When the Tl_Ga defect in SrIn6Ga2 (space group P4/mmm, tetragonal) (1 in 8) is calculated with DFT (PBEsol), the D(E) averaged from about 0.4 eV below to about 0.4 eV above EF is 0.426 states/eV per atom.
We ran HSE06 hybrid DFT on the Te_Se^{×} defect in Sc6PTe3Se2 (space group C2/m, monoclinic) (36-atom cell) and found that its D(E) averaged from about 0.4 eV below to about 0.4 eV above EF is 0.352 states/eV per atom.
We ran SOGGA on the Pb_Al defect in PdAl2 (space group Fm-3m, cubic) (1 in 32) (remark: doubtful) and found that its D(E) averaged from about 0.4 eV below to about 0.4 eV above EF is 0.331 states/eV per atom.
When Sc8BiSb5 (space group I-4, tetragonal) is calculated with WC, the D(E) averaged from about 0.4 eV below to about 0.4 eV above EF is 0.985 states/eV per atom.
We ran MGGAC on the Zn_Si defect in NbSiSe (space group P4/nmm, tetragonal) (1 in 8) and found that its D(E) averaged from about 0.4 eV below to about 0.4 eV above EF is 0.365 states/eV per atom.
We ran rVV10 on the S_Sn^{×} defect in VSnS3Te (space group P3m1, trigonal) (24-atom cell) and found that its D(E) averaged from about 0.4 eV below to about 0.4 eV above EF is 0.480 states/eV per atom, its spin polarization P close to the Fermi level is 68.51 %, its total magnetization of the cell is 4.597 μB and its maximum spin magnetic moment on a single atom is 1.241 μB.
When a neutral Co-on-Nb antisite (next to 3 Co, 9 Cu, 1 Nb and 3 Ta) in TaNbCo2Cu2 (space group Cm) (36-atom cell) is calculated with vdW-DF3-opt1, the D(E) averaged from about 0.4 eV below to about 0.4 eV above EF is 1.114 states/eV per atom.
We ran OFR2 on the Al_Ga defect in Ti3Ga2O (space group P4132, cubic) (1 in 8) and found that its D(E) averaged from about 0.4 eV below to about 0.4 eV above EF is 0.458 states/eV per atom.
We ran r²SCAN+D3(BJ)-ATM on a neutral vanadium-on-Hf antisite in HfZrVS6 (space group R3, rhombohedral) (36-atom cell) (remark: doubtful: the average over energy may be far from the value at the Fermi level itself, and can even change the other way) and found that its D(E) averaged from about 0.4 eV below to about 0.4 eV above EF is 0.337 states/eV per atom.
We ran HSE06 hybrid DFT on Ga substituting for In (4-fold site) in ScIn2S4 (space group Imma) (1 in 8) and found that its D(E) averaged from about 0.4 eV below to about 0.4 eV above EF is 0.277 states/eV per atom.
We ran DFT (PBEsol) on the V_O^{×} defect (site 1 of 3) in NaSrTa2O6 (space group Cmmm, orthorhombic) (30-atom cell) and found that its D(E) averaged from about 0.4 eV below to about 0.4 eV above EF is 0.202 states/eV per atom.
We ran AM05 on TiNi2Si3 (space group I4/mmm, tetragonal) and found that its D(E) averaged from about 0.4 eV below to about 0.4 eV above EF is 0.444 states/eV per atom.